Simulation summary

Q: What does detailed balance with unit sticking on optB88-vdW//rev-vdW-DF2 give for adsorbed NH3 on Al/Sc-terminated Al3Sc(111) (remark: the same calculation in rev-vdW-DF2 missed its lab check on binding energies)?
A: The log10(k_des/s⁻¹) at 200 °C is 4.9, the log10(k_des/s⁻¹) at 300 °C is 6.6 and the log10(k_des/s⁻¹) at 400 °C is 7.8.

Q: What does detailed balance with unit sticking on r²SCAN+rVV10//rev-vdW-DF2 give for Al(N(CH3)2)Cl2(ads) on NiAl(110) terminated by a mixed Al/Ni layer (remark: the same calculation in rev-vdW-DF2 missed its lab check on binding energies)?
A: The log10(k_des/s⁻¹) at 200 °C is -6.1, the log10(k_des/s⁻¹) at 300 °C is -2.0 and the log10(k_des/s⁻¹) at 400 °C is 1.0.

Q: What does detailed balance with unit sticking on r²SCAN+rVV10//rev-vdW-DF2 give for WF4* on W(110) (remark: the same calculation in rev-vdW-DF2 missed its lab check on binding energies)?
A: The log10(k_des/s⁻¹) at 200 °C is -33.4, the log10(k_des/s⁻¹) at 300 °C is -24.5 and the log10(k_des/s⁻¹) at 400 °C is -18.3.

Q: What does detailed balance with unit sticking on rev-vdW-DF2 give for CH3OH adsorbed on RhSi(011) (MnP type, b < a < c setting) with Si termination (remark: this method missed its lab check on binding energies)?
A: The log10(k_des/s⁻¹) at 200 °C is 7.3, the log10(k_des/s⁻¹) at 300 °C is 8.8 and the log10(k_des/s⁻¹) at 400 °C is 9.8.

Task: estimate the detailed balance with unit sticking on rev-vdW-DF2 result for CH3CHO adsorbed on Rh(111) (remark: this method missed its lab check on binding energies; some starts fell apart, so it may be short-lived).
Answer: log10(k_des/s⁻¹) at 200 °C 7.9, log10(k_des/s⁻¹) at 300 °C 9.6 and log10(k_des/s⁻¹) at 400 °C 10.7

Task: estimate the detailed balance with unit sticking on rev-vdW-DF2 result for CH3C(CH3)NH adspecies on the Si termination of Mo3Si(110) (remark: this method missed its lab check on binding energies).
Answer: log10(k_des/s⁻¹) at 200 °C 4.6, log10(k_des/s⁻¹) at 300 °C 7.0 and log10(k_des/s⁻¹) at 400 °C 8.7

Task: estimate the detailed balance with unit sticking on RPBE//rev-vdW-DF2 result for SiF2(ads) on Si-terminated MoSi2(112), tetragonal phase (remark: the same calculation in rev-vdW-DF2 missed its lab check on binding energies).
Answer: log10(k_des/s⁻¹) at 200 °C 3.8, log10(k_des/s⁻¹) at 300 °C 6.1 and log10(k_des/s⁻¹) at 400 °C 7.6

Q: What does detailed balance with unit sticking on rev-vdW-DF2 give for C2H2* on Mo(110) (remark: this method missed its lab check on binding energies)?
A: The log10(k_des/s⁻¹) at 200 °C is -26.5, the log10(k_des/s⁻¹) at 300 °C is -18.9 and the log10(k_des/s⁻¹) at 400 °C is -13.6.

Task: estimate the detailed balance with unit sticking on rev-vdW-DF2 result for C2H2 adsorbed on Si-terminated IrSi(011) (axes b < a < c) (remark: this method missed its lab check on binding energies).
Answer: log10(k_des/s⁻¹) at 200 °C -5.7, log10(k_des/s⁻¹) at 300 °C -1.7 and log10(k_des/s⁻¹) at 400 °C 1.2

Q: What does detailed balance with unit sticking on optB88-vdW//rev-vdW-DF2 give for chd adsorbed on Si-terminated TiSi(210) (axes b < c < a) (chd: 1,3-cyclohexadiene) (remark: the same calculation in rev-vdW-DF2 missed its lab check on binding energies)?
A: The log10(k_des/s⁻¹) at 200 °C is 5.9, the log10(k_des/s⁻¹) at 300 °C is 8.0 and the log10(k_des/s⁻¹) at 400 °C is 9.4.

Q: What does detailed balance with unit sticking on optB88-vdW//rev-vdW-DF2 give for adsorbed SiI3OC(CH3)(CHC(CH3)(O)) on NiSi(111) with Ni/Si termination (remark: the same calculation in rev-vdW-DF2 missed its lab check on binding energies; a lower, chelated state may have been missed)?
A: The log10(k_des/s⁻¹) at 200 °C is -6.3, the log10(k_des/s⁻¹) at 300 °C is -1.8 and the log10(k_des/s⁻¹) at 400 °C is 1.4.

Task: estimate the detailed balance with unit sticking on r²SCAN+rVV10//rev-vdW-DF2 result for adsorbed PH3 on Co/Si-terminated CoSi(100) (remark: the same calculation in rev-vdW-DF2 missed its lab check on binding energies; the slab's lower magnetic state isn't used).
Answer: log10(k_des/s⁻¹) at 200 °C -2.7, log10(k_des/s⁻¹) at 300 °C 0.5 and log10(k_des/s⁻¹) at 400 °C 2.7

Task: estimate the detailed balance with unit sticking on optB88-vdW//rev-vdW-DF2 result for the cyclo-CH2CH2CH2CH2CH2CH2CHCH adsorption structure on Ir(111) (remark: the same calculation in rev-vdW-DF2 missed its lab check on binding energies).
Answer: log10(k_des/s⁻¹) at 200 °C 0.7, log10(k_des/s⁻¹) at 300 °C 3.7 and log10(k_des/s⁻¹) at 400 °C 5.8

Q: What does detailed balance with unit sticking on RPBE//rev-vdW-DF2 give for AlH(CH3)Cl adsorbed on Al-terminated Al3Ta(110) (remark: the same calculation in rev-vdW-DF2 missed its lab check on binding energies)?
A: The log10(k_des/s⁻¹) at 200 °C is 4.2, the log10(k_des/s⁻¹) at 300 °C is 6.5 and the log10(k_des/s⁻¹) at 400 °C is 8.1.

Task: estimate the detailed balance with unit sticking on rev-vdW-DF2 result for adsorbed CH3CH2CH2CH3 on Al/Rh-terminated RhAl(110) (remark: this method missed its lab check on binding energies).
Answer: log10(k_des/s⁻¹) at 200 °C 10.7, log10(k_des/s⁻¹) at 300 °C 11.6 and log10(k_des/s⁻¹) at 400 °C 12.1

Q: What does detailed balance with unit sticking on rev-vdW-DF2 give for Al(C2H5)Br2* on γ-TiAl(110) with Al termination (remark: this method missed its lab check on binding energies)?
A: The log10(k_des/s⁻¹) at 200 °C is -1.5, the log10(k_des/s⁻¹) at 300 °C is 1.8 and the log10(k_des/s⁻¹) at 400 °C is 4.1.

Q: What does detailed balance with unit sticking on r²SCAN+rVV10//rev-vdW-DF2 give for adsorbed O2 on Al/Ir-terminated IrAl(110) (remark: the same calculation in rev-vdW-DF2 missed its lab check on binding energies; some starts fell apart, so it may be short-lived)?
A: The log10(k_des/s⁻¹) at 200 °C is 4.3, the log10(k_des/s⁻¹) at 300 °C is 6.4 and the log10(k_des/s⁻¹) at 400 °C is 7.8.

Q: What does detailed balance with unit sticking on optB88-vdW//rev-vdW-DF2 give for SiBr4 on the Si/Ti-terminated C54 TiSi2(131) surface (a < b < c setting) (remark: the same calculation in rev-vdW-DF2 missed its lab check on binding energies; a pose with a barely broken bond is lower; some starts fell apart, so it may be short-lived)?
A: The log10(k_des/s⁻¹) at 200 °C is 5.0, the log10(k_des/s⁻¹) at 300 °C is 6.8 and the log10(k_des/s⁻¹) at 400 °C is 8.0.

Task: estimate the detailed balance with unit sticking on rev-vdW-DF2 result for adsorbed SiO on the Ru/Si-terminated (110) surface of CsCl-type RuSi (remark: this method missed its lab check on binding energies; a pose that displaces a surface atom is lower).
Answer: log10(k_des/s⁻¹) at 200 °C -4.8, log10(k_des/s⁻¹) at 300 °C -1.3 and log10(k_des/s⁻¹) at 400 °C 1.2

Task: estimate the detailed balance with unit sticking on r²SCAN+rVV10//rev-vdW-DF2 result for RuO4* on Ru(10-11) (remark: the same calculation in rev-vdW-DF2 missed its lab check on binding energies; some starts fell apart, so it may be short-lived).
Answer: log10(k_des/s⁻¹) at 200 °C -57.5, log10(k_des/s⁻¹) at 300 °C -44.6 and log10(k_des/s⁻¹) at 400 °C -35.5

Task: estimate the detailed balance with unit sticking on RPBE//rev-vdW-DF2 result for adsorbed HN(CH3)2 on the Ni-terminated (100) surface of δ-Ni2Si (axis convention b < a < c) (remark: the same calculation in rev-vdW-DF2 missed its lab check on binding energies).
Answer: log10(k_des/s⁻¹) at 200 °C 9.6, log10(k_des/s⁻¹) at 300 °C 10.8 and log10(k_des/s⁻¹) at 400 °C 11.6

Q: What does detailed balance with unit sticking on rev-vdW-DF2 give for HCN adsorbed on Sc/Si-terminated ScSi(010) (axes c < a < b) (remark: this method missed its lab check on binding energies)?
A: The log10(k_des/s⁻¹) at 200 °C is -2.2, the log10(k_des/s⁻¹) at 300 °C is 1.1 and the log10(k_des/s⁻¹) at 400 °C is 3.3.

Q: What does detailed balance with unit sticking on r²SCAN+rVV10//rev-vdW-DF2 give for Al(dmap)(CH3)2 adsorbed on Al-terminated θ-CuAl2(001) (dmap: 1-dimethylamino-2-propoxide) (remark: the same calculation in rev-vdW-DF2 missed its lab check on binding energies)?
A: The log10(k_des/s⁻¹) at 200 °C is 0.4, the log10(k_des/s⁻¹) at 300 °C is 3.6 and the log10(k_des/s⁻¹) at 400 °C is 5.7.

Q: What does detailed balance with unit sticking on rev-vdW-DF2 give for WOI(ads) on Si-terminated WSi2(112), tetragonal phase (remark: this method missed its lab check on binding energies)?
A: The log10(k_des/s⁻¹) at 200 °C is -47.1, the log10(k_des/s⁻¹) at 300 °C is -35.6 and the log10(k_des/s⁻¹) at 400 °C is -27.5.

Q: What does detailed balance with unit sticking on rev-vdW-DF2 give for cyclo[CH2CH2CH2CH2CH2CH2] adsorbed on Cu(111) (remark: this method missed its lab check on binding energies)?
A: The log10(k_des/s⁻¹) at 200 °C is 10.0, the log10(k_des/s⁻¹) at 300 °C is 10.8 and the log10(k_des/s⁻¹) at 400 °C is 11.4.

Q: What does detailed balance with unit sticking on optB88-vdW//rev-vdW-DF2 give for CH3CH2CH3 adspecies on the Si termination of NbSi2(10-12) (remark: the same calculation in rev-vdW-DF2 missed its lab check on binding energies)?
A: The log10(k_des/s⁻¹) at 200 °C is 11.3, the log10(k_des/s⁻¹) at 300 °C is 11.9 and the log10(k_des/s⁻¹) at 400 °C is 12.2.

Task: estimate the detailed balance with unit sticking on optB88-vdW//rev-vdW-DF2 result for SiCl3CH3 adsorbed on Ni(111) (remark: the same calculation in rev-vdW-DF2 missed its lab check on binding energies).
Answer: log10(k_des/s⁻¹) at 200 °C 10.1, log10(k_des/s⁻¹) at 300 °C 11.0 and log10(k_des/s⁻¹) at 400 °C 11.7

Q: What does detailed balance with unit sticking on rev-vdW-DF2 give for Al(N(CH3)2)2Br on the Al termination of Al3Ti(110) (remark: this method missed its lab check on binding energies)?
A: The log10(k_des/s⁻¹) at 200 °C is -9.9, the log10(k_des/s⁻¹) at 300 °C is -4.7 and the log10(k_des/s⁻¹) at 400 °C is -1.1.

Task: estimate the detailed balance with unit sticking on rev-vdW-DF2 result for adsorbed TiF4 on N/Ti-terminated TiN(100) (remark: this method missed its lab check on binding energies).
Answer: log10(k_des/s⁻¹) at 200 °C -13.8, log10(k_des/s⁻¹) at 300 °C -8.3 and log10(k_des/s⁻¹) at 400 °C -4.5

Task: estimate the detailed balance with unit sticking on rev-vdW-DF2 result for CH3CH(CH3)CH(CH3)CH3 adspecies on the Al termination of RuAl(100) (remark: this method missed its lab check on binding energies).
Answer: log10(k_des/s⁻¹) at 200 °C 10.9, log10(k_des/s⁻¹) at 300 °C 11.6 and log10(k_des/s⁻¹) at 400 °C 12.2